{"compound": "InGaO3", "space_group": "R-3", "system": "(0001) surface, 9.5 Å film", "method": "WC", "ionization energy [eV]": 6.31}